formula, space group, case, method, result
MoNi2Si2, "P4/mbm, tetragonal", "(100) slab, thickness t = 16.8 Å", rVV10, vacuum work function 5.28 eV
ordered W0.25Mo0.75P1.5As0.5, "Cm, monoclinic", -, PET-OMAD-S (machine-learned potential), atomic volume 15.0 Å³/atom